Simulation summary

With transition-state theory on optB88-vdW//r2SCAN+rVV10, we obtain for MoCl5 adsorbed on a full inhibitor layer of imidazole (bound by imidazole → C3H3N2* + ½ H2; 5.9 per nm²), less one molecule per cell, on clean Mo(110) (surface cell area 1.54 nm², p = 10 Pa) (remark: not checked against measurements; each molecule is taken to wait as the bound ion; the adsorbed precursor is ionized, so this holds only at about one per cell; with estimated vibrations) a log10 of the equilibrium fractional coverage by the intact molecule, ignoring reactions (400 °C) of 0.0.
With r2SCAN-D4//ωB97X-D3(BJ), we obtain for the gas-phase ion-pair formation e⁻ + Mo(OH)3 → Mo(OH)2⁺ + OH⁻ + e⁻ (remark: not checked against measurements) a thermochemical threshold energy at 0 K of 9.80 eV.
Calculations on polar orthorhombic (Pca21) ZrO₂ with Ba on 3.12% of the cation sites and compensating vacancies on 1.56% of the O sites (coherent with the (001) plane of the polar phase at +3% biaxial strain, in its own most stable orientation, one SQS supercell (Zr₃₁BaO₆₃)) with r2SCAN+rVV10 (remark: not checked against measurements) yield an energy relative to the polar Pca21 film of -25.5 meV per formula unit.
With r2SCAN, we obtain for N on O's site next to interstitial H in α-quartz SiO2 (P3221) (charge 0, C1 symmetry, local vibrational mode: the 3rd highest of 3, an asymmetric Si-N-Si stretch, in a phonon gap) (remark: its lab check passed, but had no case like this) a harmonic wavenumber of 1012 cm-1 and a harmonic wavenumber (¹⁵N in place of ¹⁴N at the defect's N) of 997 cm-1.
Calculations on gaseous WCl5(NHMe2)⁻ (triplet, anion of: pentachloro(dimethylamine)tungsten) with ωB97X-D3(BJ) yield a highest Hirshfeld spin population on one Cl atom of 0.10 and a Hirshfeld spin population on the dimethylamine ligand of 0.04.
Calculations on near-interface Si dangling bond (back bonds: 2 Si, 1 O) in a HfO₂/SiO₂/Si(001) stack (0.6 Å into the Si from interface 1, the upper (001) face of Si against SiO2, total charge 0, reaction: Si-H + HCl → Si-Cl + H2) with r2SCAN + harmonic transition-state theory (remark: one path at one site in one model; only H's modes are counted, with one too many at the saddle; no tunnelling; not checked against measurements) yield a kinetic isotope effect on the forward rate, hydrogen over deuterium (at 125 °C) of 0.8 and a kinetic isotope effect on the forward rate, hydrogen over deuterium (at 400 °C) of 0.9.
With HSE06, we obtain for tetragonal HfNi₄P₂ (P4₂/mnm) (crystal structure from r2SCAN) a product ρλ of resistivity and mean free path (constant mean free path, along a) of 11.6 ×10⁻¹⁶ Ω m², a product ρλ of resistivity and mean free path (constant mean free path, along c) of 11.9 ×10⁻¹⁶ Ω m² and a product ρλ of resistivity and mean free path (constant mean free path, from the conductivity's mean over directions) of 11.7 ×10⁻¹⁶ Ω m².
With PBEsol, we obtain for Zr at the Σ13 (320)[001] symmetric tilt grain boundary in fcc Cu (one solute atom per 0.69 nm²) (remark: only its sign in r2SCAN was checked against measurements) a Rice-Wang change in the work of separation per solute atom (negative if embrittling) (solute at its most stable site on either fracture surface) of 0.87 eV.
Calculations on SiIOCH(CH2N(CH3)2)(CH3) adsorbed on Si-terminated NiSi2(111) with rev-vdW-DF2 (remark: this method missed its lab check) yield a formation energy (against CH4(g), NH3(g), H2O(g), SiH4(g), HI(g) and H2(g)) of 1.87 eV.
Calculations on the reaction [C4H11O3P]* + Ru(PhEt)(Et-chd) → [C4H11O3P]Ru(PhEt)* + Et-chd (Ru(PhEt)(Et-chd) = (1-ethyl-1,4-cyclohexadiene)(ethylbenzene)ruthenium) at a full inhibitor layer of butylphosphonic acid (bound by BuPO3H2 → PC4H10O3* + ½ H2; 5.7 per nm²), less one molecule per cell, on clean Ru(0001) (surface cell area 1.57 nm², p = 10 Pa) with transition-state theory on r2SCAN+rVV10 (remark: not checked against measurements; from a constrained structure, not a true saddle; the reference layer relaxed to a lower form; with estimated vibrations) yield a Arrhenius activation energy of the reaction from the adsorbed state (250 °C) of 4.88 eV, a log10 of the prefactor of the reaction from the adsorbed state in s⁻¹ (250 °C) of 15.0, a log10 of the rate constant of the reaction from the adsorbed state in s⁻¹ (250 °C) of -32.0 and a log10 of the reaction probability per collision (250 °C) of -44.6.
With r2SCAN, we obtain for an In atom (bonded to 4 O; to 5 O without the defect; 2.42 Å from the defect) at an O vacancy (charge 0; the missing O was bonded to 1 In, 2 Ga and 1 Zn; nearest metals Ga at 1.7 Å, Zn at 1.8 Å, In at 2.4 Å, Ga at 2.5 Å and Ga at 3.4 Å) in reduced-density amorphous InGaZnO₄ (ρ = 5.53 g cm⁻³) (remark: not checked against measurements; a learned potential made the glass; with the core hole its sign may differ) an initial-state In 1s binding-energy shift (relative to its element's mean in the defect-free film) of 0.08 eV and an initial-state In 1s binding-energy shift (relative to the same atom without the defect) of 0.21 eV.
With optB88-vdW//r2SCAN+rVV10, we obtain for HfCl4 adsorbed on a full inhibitor layer of 1,2,4-triazole (bound by triazole + NH2* → C2H2N3* + NH3; 3.4 per nm²), less one molecule per cell, on amorphous Si₃N₄ with surface densities of 4.3 NH₂ and 4.3 NH per nm² (A = 1.16 nm² per cell) (remark: not checked against measurements; one patch of a glass that a learned potential made; the slab has a lower form) a molecular adsorption energy (negative if bound) of -2.01 eV.
With ωB97M-V//ωB97X-D3(BJ), we obtain for the gas-phase ion-pair formation e⁻ + CuCl(vtms) → Cu(vtms)⁺ (rearranged) + Cl⁻ + e⁻ (vtms: vinyltrimethylsilane) (remark: not checked against measurements) a thermochemical threshold energy at 0 K of 6.90 eV.
With PBEsol ΔSCF on r2SCAN geometries, we obtain for a Pt atom (bonded to 1 O at 2.08 Å and 9 Pt at 2.72 to 2.98 Å; in the electrode's outer plane) in a stack of amorphous Al2O3 between Pt(111) electrodes (remark: atoms' shifts narrowly missed their lab check; one small model of the interface) a core-level Pt 4f binding-energy shift (relative to the mean line inside the electrode) of 0.08 eV, an initial-state part of the Pt 4f shift (relative to the mean line inside the electrode) of -0.04 eV and a final-state (screening) part of the Pt 4f shift (relative to the mean line inside the electrode) of 0.12 eV.
Calculations on the 4-cation-layer free-standing (110) slab of α-PbO₂-structured GeO₂ (Pbcn) (orientation given in the axes of a 4.3 × 5.3 × 4.8 Å cell, both faces clean) with one-shot HSE06 on r2SCAN+rVV10 orbitals and geometries (remark: not checked against measurements; the k-mesh can miss a band edge) yield an electron affinity (from the bulk band edge, mean of both faces) of 5.21 eV.
With HSE06-D3//r2SCAN+rVV10, we obtain for SiMe3Cl adsorbed on bare β-Ga2O3(010) (coverage 0.73 per nm², reacted: split into SiC3H9 (on O) and Cl (on Ga), 1 Si-Cl bond opened) (remark: not checked against measurements; the surface is metastable, as it has a lower form; other products may be lower) a reactive adsorption energy from the gas (negative if exothermic) of -2.95 eV.